Computed values

As measured, GeSe2 (P21/c) has a density of 4.39 g/cm³ (layered, α-GeS2 type). We ran r2SCAN+D4 on β-GeSe₂ and found that its calculated density is 4.27 g cm⁻³ and its ΔE vs. competing phases is 6 meV/atom.
When La2Ti3O9 [C2/m] is calculated with r²SCAN, the calculated density is 5.37 g cm⁻³, the ΔE vs. competing phases is 31 meV/atom and the cohesive energy of the solid is 6.94 eV/atom.
We ran LDA on NiLaSi₂ [Cmcm, orthorhombic] and found that its calculated density is 6.15 g cm⁻³ and its total density of states (TDOS) at EF is 0.46 per eV per atom.
We ran LDA on Al₄BeMg₃Si₄C₉ [Cmcm, orthorhombic] and found that its calculated density is 3.16 g cm⁻³.
Experimentally, Al3Pd (phase not stated) has a density of 4.583 g/cm³ (X-ray). We ran r²SCAN on Al₃Pd [Cmcm, orthorhombic] and found that its calculated density is 4.97 g cm⁻³, its ΔE vs. competing phases is 46 meV/atom, its cohesive energy of the solid is 4.18 eV/atom and its total density of states (TDOS) at EF is 0.31 per eV per atom.
When Mo₇Na₅Si₄N₁₈ [P3m1, trigonal] is calculated with r²SCAN, the calculated density is 5.24 g cm⁻³, the ΔE vs. competing phases is 27 meV/atom, the cohesive energy of the solid is 5.15 eV/atom and the total density of states (TDOS) at EF is 0.26 per eV per atom.
We ran r²SCAN on VTaO₅ [Cmcm, orthorhombic] and found that its calculated density is 4.44 g cm⁻³, its ΔE vs. competing phases is -37 meV/atom and its cohesive energy of the solid is 6.67 eV/atom.
We ran r²SCAN on ZrPdTe [P4/nmm, tetragonal] and found that its calculated density is 8.36 g cm⁻³, its ΔE vs. competing phases is 187 meV/atom, its cohesive energy of the solid is 4.81 eV/atom and its total density of states (TDOS) at EF is 0.39 per eV per atom.
When Mo₄Ti₁₂N₁₅ [I4/mmm, tetragonal] is calculated with r²SCAN, the calculated density is 6.39 g cm⁻³, the ΔE vs. competing phases is 33 meV/atom, the cohesive energy of the solid is 6.43 eV/atom and the total density of states (TDOS) at EF is 0.45 per eV per atom.
We ran r²SCAN on NdPt3Be2 [P6/mmm] and found that its calculated density is 13.49 g cm⁻³, its ΔE vs. competing phases is -48 meV/atom and its total density of states (TDOS) at EF is 0.27 per eV per atom.
In experiments on CsBO2 (cubic), the density is 3.7 g/cm³ (approximate). We ran r2SCAN+rVV10 on CsBO₂ [R-3m, rhombohedral] and found that its calculated density is 3.66 g cm⁻³ and its cohesive energy of the solid is 5.46 eV/atom.
When Au₄BaK₂ [Immm, orthorhombic] is calculated with r²SCAN, the calculated density is 7.78 g cm⁻³, the cohesive energy of the solid is 3.00 eV/atom and the total density of states (TDOS) at EF is 0.40 per eV per atom.
When InZnGeN₃ [P2₁, monoclinic] is calculated with r²SCAN, the calculated density is 6.43 g cm⁻³, the ΔE vs. competing phases is 35 meV/atom and the cohesive energy of the solid is 3.91 eV/atom.
We ran r²SCAN on RhHg₇Ag₁₆Si₈O₃₂ [Cmm2, orthorhombic] and found that its calculated density is 7.28 g cm⁻³, its ΔE vs. competing phases is 104 meV/atom, its cohesive energy of the solid is 4.08 eV/atom and its total density of states (TDOS) at EF is 0.12 per eV per atom.
Experiment gives Fe2S3O12 (R-3) a density of 3.097 g/cm³. When Fe₂S₃O₁₂ [R-3, rhombohedral] is calculated with r²SCAN, the calculated density is 3.02 g cm⁻³, the ΔE vs. competing phases is -176 meV/atom and the cohesive energy of the solid is 4.58 eV/atom.
When Zn₃Pt [I4/mmm, tetragonal] is calculated with r2SCAN+rVV10, the calculated density is 11.81 g cm⁻³, the ΔE vs. competing phases is -15 meV/atom, the cohesive energy of the solid is 3.23 eV/atom and the total density of states (TDOS) at EF is 0.21 per eV per atom.
We ran r²SCAN on Mg₂SrBa₅Si₄O₁₆ [C2/m, monoclinic] and found that its calculated density is 5.04 g cm⁻³, its ΔE vs. competing phases is 35 meV/atom and its cohesive energy of the solid is 6.03 eV/atom.
When Be₅Hf₃Si [P-6m2, hexagonal] is calculated with r²SCAN, the calculated density is 8.43 g cm⁻³, the ΔE vs. competing phases is 45 meV/atom, the cohesive energy of the solid is 5.13 eV/atom and the total density of states (TDOS) at EF is 0.28 per eV per atom.
We ran r²SCAN on Ge₃₉TcTe₈Se₃₂ [P1, triclinic] and found that its calculated density is 5.35 g cm⁻³, its ΔE vs. competing phases is 97 meV/atom, its cohesive energy of the solid is 3.32 eV/atom and its total density of states (TDOS) at EF is 0.00 per eV per atom.
Experimentally, Nb2Ca2O7 (P21) has a density of 4.39 g/cm³. We ran r²SCAN on layered perovskite Nb₂Ca₂O₇ [P2₁, monoclinic] and found that its calculated density is 4.49 g cm⁻³, its ΔE vs. competing phases is -20 meV/atom and its cohesive energy of the solid is 6.56 eV/atom.
When AlCsGeO₄ [Pma2, orthorhombic] is calculated with r²SCAN, the calculated density is 4.05 g cm⁻³, the ΔE vs. competing phases is 37 meV/atom and the cohesive energy of the solid is 5.23 eV/atom.
We ran r²SCAN on FeSi15H14 [P1] and found that its calculated density is 2.04 g cm⁻³, its ΔE vs. competing phases is 122 meV/atom and its cohesive energy of the solid is 3.49 eV/atom.
We ran r²SCAN on Sn₂Zn₂MgLiNaS₈ [P-4, tetragonal] and found that its calculated density is 3.24 g cm⁻³, its ΔE vs. competing phases is 70 meV/atom and its cohesive energy of the solid is 3.44 eV/atom.
We ran r2SCAN+rVV10 on AgAlTe2 [I-42d] and found that its calculated density is 5.35 g cm⁻³, its ΔE vs. competing phases is -32 meV/atom and its cohesive energy of the solid is 3.38 eV/atom.
When Al₁₇PdCo₂₁Te₂ [P3m1, trigonal] is calculated with r²SCAN, the calculated density is 6.62 g cm⁻³, the ΔE vs. competing phases is 39 meV/atom, the cohesive energy of the solid is 4.56 eV/atom and the total density of states (TDOS) at EF is 0.35 per eV per atom.
We ran r²SCAN on Ti₆Ba₄O₁₃N [Fmm2, orthorhombic] and found that its calculated density is 5.70 g cm⁻³, its ΔE vs. competing phases is 13 meV/atom, its cohesive energy of the solid is 6.47 eV/atom and its total density of states (TDOS) at EF is 0.09 per eV per atom.
We ran r²SCAN on Zn₂AuSc₃N [Fd-3m, cubic] and found that its calculated density is 7.14 g cm⁻³, its ΔE vs. competing phases is 56 meV/atom, its cohesive energy of the solid is 4.31 eV/atom and its total density of states (TDOS) at EF is 0.67 per eV per atom.
When AlGaIn₂O₆ [P-1, triclinic] is calculated with r²SCAN, the calculated density is 5.82 g cm⁻³, the ΔE vs. competing phases is 19 meV/atom and the cohesive energy of the solid is 5.08 eV/atom.
We ran r²SCAN on Ta₃AgO₈ [Ibam, orthorhombic] and found that its calculated density is 9.70 g cm⁻³, its ΔE vs. competing phases is 10 meV/atom and its cohesive energy of the solid is 6.85 eV/atom.
We ran r²SCAN on CrFeSr₂O₈ [P-1, triclinic] and found that its calculated density is 4.00 g cm⁻³, its ΔE vs. competing phases is 21 meV/atom and its cohesive energy of the solid is 5.08 eV/atom.
When Eu₂Si [Pnma, orthorhombic] is calculated with r²SCAN, the calculated density is 6.35 g cm⁻³, the ΔE vs. competing phases is -5 meV/atom, the cohesive energy of the solid is 3.59 eV/atom and the total density of states (TDOS) at EF is 0.32 per eV per atom.
When Nb₆BaO₇ [Cmmm, orthorhombic] is calculated with r²SCAN, the calculated density is 7.28 g cm⁻³, the cohesive energy of the solid is 6.70 eV/atom and the total density of states (TDOS) at EF is 0.248 per eV per atom.